Task: estimate the r2SCAN+rVV10 result for monoclinic Sb2SiS5 (space group P21/c, monoclinic).
Answer: E_f -0.48 eV atom⁻¹

Q: What does r2SCAN+U give for monoclinic SnMo2O8 (space group C2/m, monoclinic) (no spin)?
A: The E_f is -1.88 eV atom⁻¹.

Q: What does r2SCAN give for VNiPt2 (space group I4/mmm)?
A: The ρ is 15.37 g cm⁻³, the formation energy with respect to competing phases is -34 meV atom⁻¹, the cohesive energy is 5.67 eV atom⁻¹ and the total DOS at the Fermi energy is 0.80 per eV per atom.

Task: estimate the r2SCAN+U result for orthorhombic Ca2TiF6 (space group Pmmn, orthorhombic).
Answer: ρ 3.51 g cm⁻³ and formation energy with respect to competing phases 9 meV atom⁻¹